First-principles data

PET-OMat-S (machine-learned potential) run on L12 Ni3Fe, -1.5% biaxial strain in the (001) plane finished: ΔE vs. the undeformed cell = 3.887 meV per atom, average in-plane normal stress (+ tensile, − compressive) = -3.868 GPa
PBE+U run on CsRb3Fe2O5 (space group C2/c, No. 15) finished: unit-cell parameter a = 7.326 Å, b-axis lattice constant = 18.14 Å, lattice parameter c = 7.411 Å, ∠(a, c) of the conventional cell = 104.2 degrees
r2SCAN run on vacancy-ordered double perovskite Cs2SnCl6 (space group Fm-3m) finished: K0 = 12 GPa
r2SCAN run on ordered Hf0.25Zr0.75Se2 (space group P-43m, No. 215) finished: formation energy = -1.28 eV/atom